Compound  System  Method  Remark  Result
SiClCH3* → CH3* + SiCl* on Si-terminated C54-TiSi2(111)  -  harmonic transition-state theory on RPBE//rev-vdW-DF2  -  log₁₀ of the forward rate constant k_f (s⁻¹) at 200 °C -0.4; log₁₀ of the forward rate constant k_f (s⁻¹) at 300 °C 1.9; log₁₀ of the forward rate constant k_f (s⁻¹) at 400 °C 3.5; log10 of the reverse rate constant in s⁻¹ at 300 °C, per site at unit coverages 6.7
the reaction Rh(cyclo[CCHCHCHCH])(CO)2* → Rh(CO)2* + cyclo[CCHCHCHCH]* on Rh(111)  -  harmonic transition-state theory on rev-vdW-DF2  this method missed its lab check on barriers; a ligand is bound by another atom than usual; the saddle has no imaginary mode on a rigid slab  log₁₀ of the forward rate constant k_f (s⁻¹) at 200 °C 5.3; log₁₀ of the forward rate constant k_f (s⁻¹) at 300 °C 6.6; log₁₀ of the forward rate constant k_f (s⁻¹) at 400 °C 7.5
BHF* dissociation to BH* + F* at the (211) surface of iridium  -  harmonic transition-state theory on rev-vdW-DF2  this method missed its lab check on barriers  log₁₀ of the forward rate constant k_f (s⁻¹) at 200 °C 2.8; log₁₀ of the forward rate constant k_f (s⁻¹) at 300 °C 4.4; log₁₀ of the forward rate constant k_f (s⁻¹) at 400 °C 5.5; log10 of the reverse rate constant in s⁻¹ at 300 °C, per site at unit coverages 3.5
CH3CH2CH2CH* dissociation to CH3CH2CH2C* + H* at the (111) surface of nickel  -  harmonic transition-state theory on optB88-vdW//rev-vdW-DF2  the same calculation in rev-vdW-DF2 missed its lab check on barriers  log₁₀ of the forward rate constant k_f (s⁻¹) at 200 °C 11.9; log₁₀ of the forward rate constant k_f (s⁻¹) at 300 °C 12.2; log₁₀ of the forward rate constant k_f (s⁻¹) at 400 °C 12.4; log10 of the reverse rate constant in s⁻¹ at 300 °C, per site at unit coverages 6.3
dissociation of SiH2N(C(CH3)(NCH3))(CH3)* into Me-amd* and SiH2* on the Si-terminated IrSi(011) surface (axes b < a < c)  Me-amd: N,N'-dimethylacetamidinate  harmonic transition-state theory on optB88-vdW//rev-vdW-DF2  the same calculation in rev-vdW-DF2 missed its lab check on barriers  log₁₀ of the forward rate constant k_f (s⁻¹) at 200 °C 6.2; log₁₀ of the forward rate constant k_f (s⁻¹) at 300 °C 7.3; log₁₀ of the forward rate constant k_f (s⁻¹) at 400 °C 8.1; log10 of the reverse rate constant in s⁻¹ at 300 °C, per site at unit coverages 6.0
reaction N2H4* + CH3O* → CH3OH* + NH2NH* on N-terminated ε-TaN(10-11)  -  harmonic transition-state theory on RPBE//rev-vdW-DF2  -  log₁₀(k_1/s⁻¹), forward step, per site with θ = 1 for each adsorbed reactant, T = 200 °C 3.5; log₁₀(k_1/s⁻¹), forward step, per site with θ = 1 for each adsorbed reactant, T = 300 °C 5.1; log₁₀(k_1/s⁻¹), forward step, per site with θ = 1 for each adsorbed reactant, T = 400 °C 6.3; log10 of the reverse rate constant in s⁻¹ at 300 °C, per site at unit coverages 6.5
HCO(a) → CH(a) + O(a) on CoSi2(110)-Co/Si  -  harmonic transition-state theory on RPBE//rev-vdW-DF2  -  log₁₀ of the forward rate constant k_f (s⁻¹) at 200 °C 7.4; log₁₀ of the forward rate constant k_f (s⁻¹) at 300 °C 8.4; log₁₀ of the forward rate constant k_f (s⁻¹) at 400 °C 9.0; log10 of the reverse rate constant in s⁻¹ at 300 °C, per site at unit coverages -4.4
CH3CH2OH* + O* → CH3CH2O* + OH* step on the (110) surface of W  -  harmonic transition-state theory on rev-vdW-DF2  this method missed its lab check on barriers; a lower minimum lies just before the saddle  log₁₀(k_1/s⁻¹), forward step, per site with θ = 1 for each adsorbed reactant, T = 200 °C 10.5; log₁₀(k_1/s⁻¹), forward step, per site with θ = 1 for each adsorbed reactant, T = 300 °C 10.8; log₁₀(k_1/s⁻¹), forward step, per site with θ = 1 for each adsorbed reactant, T = 400 °C 11.0